First-principles data

optB88-vdW//rev-vdW-DF2 predicts that the reaction MoH2Cp2(g) + 2 SiH3N(CH3)2(g) → MoSi2(s) + 2 CpH(g) + 2 CH3NCH2(g) + 4 H2(g) (remark: this method missed its lab check, putting depositions too far uphill) has a reaction energy without zero-point or thermal corrections of 1.73 eV, a Δ_rG at 200 °C, p_i = 1 bar for every gas of -1.75 eV, a Δ_rG at 300 °C, p_i = 1 bar for every gas of -2.39 eV and a Δ_rG at 400 °C, p_i = 1 bar for every gas of -3.04 eV. optB88-vdW//rev-vdW-DF2 predicts that the reaction 5 Ti(CH3)2Cp2(g) + 13 SiH4(g) → Ti5Si3(s) + 10 cyclo[CH(SiH3)CHCHCHCH](g) + 5 C2H4(g) + 16 H2(g) (remark: this method missed its lab check, putting depositions too far uphill) has a reaction energy without zero-point or thermal corrections of 8.54 eV, a Δ_rG at 200 °C, p_i = 1 bar for every gas of -1.30 eV, a Δ_rG at 300 °C, p_i = 1 bar for every gas of -3.08 eV and a Δ_rG at 400 °C, p_i = 1 bar for every gas of -4.89 eV. optB88-vdW//rev-vdW-DF2 gives the reaction 5 MoCl5(g) + 37 SiHCl3(g) → Mo5Si3(s) + 34 SiCl4(g) + 37/2 H2(g) (remark: this method missed its lab check, putting depositions too far uphill) a reaction energy without zero-point or thermal corrections of -16.28 eV, a Δ_rG at 200 °C, p_i = 1 bar for every gas of -18.97 eV, a Δ_rG at 300 °C, p_i = 1 bar for every gas of -19.38 eV and a Δ_rG at 400 °C, p_i = 1 bar for every gas of -19.80 eV. rev-vdW-DF2 predicts that the overall reaction Ni(CO)4(g) + 4 H2O2(g) → Ni(s) + 4 CO2(g) + 4 H2O(g) (remark: this method missed its lab check, putting depositions too far uphill) has a reaction energy without zero-point or thermal corrections of -13.99 eV, a Δ_rG at 200 °C, p_i = 1 bar for every gas of -15.53 eV, a Δ_rG at 300 °C, p_i = 1 bar for every gas of -15.85 eV and a Δ_rG at 400 °C, p_i = 1 bar for every gas of -16.16 eV. RPBE//rev-vdW-DF2 predicts that the reaction Ti(CH3CH(CH3)O)4(g) + 5 AlH(CH3)2(g) → TiAl(s) + 4 Al(CH3CH(CH3)O)(CH3)2(g) + 3/2 H2(g) + 2 CH4(g) (remark: this method missed its lab check, putting depositions too far uphill) has a reaction energy without zero-point or thermal corrections of -3.47 eV, a Δ_rG at 200 °C, p_i = 1 bar for every gas of -3.62 eV, a Δ_rG at 300 °C, p_i = 1 bar for every gas of -3.71 eV and a Δ_rG at 400 °C, p_i = 1 bar for every gas of -3.79 eV. rev-vdW-DF2 gives the reaction 1/2 [RhCl(CO)2]2(g) + 1/12 B2H6(g) → Rh(s) + 1/6 BCl3(g) + 2 CO(g) + 1/2 HCl(g) (remark: this method missed its lab check, putting depositions too far uphill) a reaction energy without zero-point or thermal corrections of 1.43 eV, a Δ_rG at 200 °C, p_i = 1 bar for every gas of -0.09 eV, a Δ_rG at 300 °C, p_i = 1 bar for every gas of -0.37 eV and a Δ_rG at 400 °C, p_i = 1 bar for every gas of -0.65 eV. optB88-vdW//rev-vdW-DF2 predicts that HfF4(g) + 3 SiH3CH3(g) → HfSi(s) + 2 SiF2(g) + 3 H2(g) + 3 CH4(g) (remark: this method missed its lab check, putting depositions too far uphill) has a reaction energy without zero-point or thermal corrections of 1.95 eV, a Δ_rG at 200 °C, p_i = 1 bar for every gas of -0.23 eV, a Δ_rG at 300 °C, p_i = 1 bar for every gas of -0.67 eV and a Δ_rG at 400 °C, p_i = 1 bar for every gas of -1.12 eV. rev-vdW-DF2 gives the reaction Pt(MeCp)(CH3)3(g) + 9 N2H4(g) → Pt(s) + 9 HCN(g) + 8 H2(g) + 9 NH3(g) (remark: this method missed its lab check, putting depositions too far uphill) a reaction energy without zero-point or thermal corrections of 2.04 eV, a Δ_rG at 200 °C, p_i = 1 bar for every gas of -11.29 eV, a Δ_rG at 300 °C, p_i = 1 bar for every gas of -13.52 eV and a Δ_rG at 400 °C, p_i = 1 bar for every gas of -15.78 eV. rev-vdW-DF2 gives the reaction Ti(N(CH3)2)3Cp(g) + 13 AlH(CH3)2(g) → Al3Ti(s) + Al(CH3)2Cp(g) + 9 Al(CH3)3(g) + 3 HCN(g) + 19/2 H2(g) (remark: this method missed its lab check, putting depositions too far uphill) a reaction energy without zero-point or thermal corrections of 0.51 eV, a Δ_rG at 200 °C, p_i = 1 bar for every gas of -4.85 eV, a Δ_rG at 300 °C, p_i = 1 bar for every gas of -5.81 eV and a Δ_rG at 400 °C, p_i = 1 bar for every gas of -6.78 eV. RPBE//rev-vdW-DF2 gives the overall reaction W(CO)6(g) + 12 H2(g) → W(s) + 3 C2H4(g) + 6 H2O(g) (remark: this method missed its lab check, putting depositions too far uphill) a reaction energy without zero-point or thermal corrections of -4.62 eV, a Δ_rG at 200 °C, p_i = 1 bar for every gas of -0.87 eV, a Δ_rG at 300 °C, p_i = 1 bar for every gas of -0.50 eV and a Δ_rG at 400 °C, p_i = 1 bar for every gas of -0.09 eV. optB88-vdW//rev-vdW-DF2 predicts that the reaction TiCpCl3(g) + 7/2 SiH3N(CH3)2(g) → TiSi2(s) + CpH(g) + 7/2 CH3NCH2(g) + 3/2 SiCl2(g) + 13/2 H2(g) (remark: this method missed its lab check, putting depositions too far uphill) has a reaction energy without zero-point or thermal corrections of 8.16 eV, a Δ_rG at 200 °C, p_i = 1 bar for every gas of 2.39 eV, a Δ_rG at 300 °C, p_i = 1 bar for every gas of 1.37 eV and a Δ_rG at 400 °C, p_i = 1 bar for every gas of 0.34 eV. optB88-vdW//rev-vdW-DF2 predicts that the reaction Ru(Me-amd)2(CO)2(g) + Al(CH3CH(CH2)CH3)3(g) → RuAl(s) + 3 CH3C(CH2)CH3(g) + 4/3 CH3CCH(g) + 4 HCN(g) + 2 CO(g) + 35/6 H2(g) (Me-amd: N,N'-dimethylacetamidinate) (remark: this method missed its lab check, putting depositions too far uphill) has a reaction energy without zero-point or thermal corrections of 12.26 eV, a Δ_rG at 200 °C, p_i = 1 bar for every gas of 0.63 eV, a Δ_rG at 300 °C, p_i = 1 bar for every gas of -1.39 eV and a Δ_rG at 400 °C, p_i = 1 bar for every gas of -3.42 eV. optB88-vdW//rev-vdW-DF2 predicts that the reaction Ru(acac)3(g) + BH3(g) → Ru(s) + BH2OC(CH3)(CHC(CH3)(O))(g) + 1/5 CHCCHCO(g) + 2.433 CH3CHCH2(g) + 19/10 CO2(g) (acac: acetylacetonate) (remark: this method missed its lab check, putting depositions too far uphill) has a reaction energy without zero-point or thermal corrections of -0.88 eV, a Δ_rG at 200 °C, p_i = 1 bar for every gas of -3.81 eV, a Δ_rG at 300 °C, p_i = 1 bar for every gas of -4.39 eV and a Δ_rG at 400 °C, p_i = 1 bar for every gas of -4.96 eV. rev-vdW-DF2 predicts that the reaction Cu(hfac)(cod)(g) + 1/2 HCOOH(g) → Cu(s) + Hhfac(g) + cod(g) + 1/2 CO2(g) (Hhfac: hexafluoroacetylacetone (enol), cod: 1,5-cyclooctadiene, hfac: hexafluoroacetylacetonate) (remark: this method missed its lab check, putting depositions too far uphill) has a reaction energy without zero-point or thermal corrections of -0.01 eV, a Δ_rG at 200 °C, p_i = 1 bar for every gas of -0.84 eV, a Δ_rG at 300 °C, p_i = 1 bar for every gas of -1.00 eV and a Δ_rG at 400 °C, p_i = 1 bar for every gas of -1.16 eV. optB88-vdW//rev-vdW-DF2 gives the reaction MoH2Cp2(g) + 16 N2H4(g) → Mo(s) + 10 HCN(g) + 22 NH3(g) (remark: this method missed its lab check, putting depositions too far uphill) a reaction energy without zero-point or thermal corrections of -10.94 eV, a Δ_rG at 200 °C, p_i = 1 bar for every gas of -23.63 eV, a Δ_rG at 300 °C, p_i = 1 bar for every gas of -25.97 eV and a Δ_rG at 400 °C, p_i = 1 bar for every gas of -28.32 eV. rev-vdW-DF2 predicts that the reaction Ir(CH2CHCH2)3(g) → Ir(s) + 2 CH2CCH2(g) + 3/2 C2H2(g) + 2 H2(g) (remark: this method missed its lab check, putting depositions too far uphill) has a reaction energy without zero-point or thermal corrections of 5.41 eV, a Δ_rG at 200 °C, p_i = 1 bar for every gas of 1.40 eV, a Δ_rG at 300 °C, p_i = 1 bar for every gas of 0.71 eV and a Δ_rG at 400 °C, p_i = 1 bar for every gas of 0.01 eV.